Calculated properties

compound, case, functional, remark, calculated desorption energy [eV]
otherwise H-covered 4H-SiC(000-1), "reaction CH3* → CH3(g) (desorption of a radical) at a surface C atom, neighbouring C site occupied by H, cell area 0.98 nm²", HSE06-D3(BJ)//r²SCAN+rVV10, not checked against measurements, 3.88
otherwise pristine InP(001)-2×4 in the mixed-dimer model, "reaction CH3* → CH3(g) (desorption of a radical) at a surface In atom, next to an unterminated P atom, 2.77 nm² supercell", rev-vdW-DF2//r²SCAN+rVV10, not checked against measurements, 1.30
otherwise clean GaAs(001) with the β2(2×4) reconstruction, "reaction CH3* → CH3(g) (desorption of a radical) at a surface As atom, a neighbouring As bears nothing, the dimer is a top one, 2.55 nm² cell", HSE06-D3(BJ)//r²SCAN+rVV10, not checked against measurements, 1.55
H-covered diamond(001)-2×1, "reaction H* → H(g) (desorption of a radical) at a surface C atom, cell cross-section 1.01 nm² parallel to the surface", rev-vdW-DF2//r²SCAN+rVV10, not checked against measurements, 4.74
otherwise hydrogen-covered AlN(0001) surface, "reaction C2H5* → C2H5(g) (desorption of a radical) at a surface Al atom, H-covered to 0.75 monolayer, next to an H-covered Al, 1.00 nm² periodic surface cell", ωB97M-V//r²SCAN+rVV10, not checked against measurements, 4.20